LDA run on moncheite (platinum ditelluride), Sc at the Pt position, site fraction 1/9 (remark: doubtful: it includes the strain energy of another functional's geometry) finished: substitution energy = -0.56 eV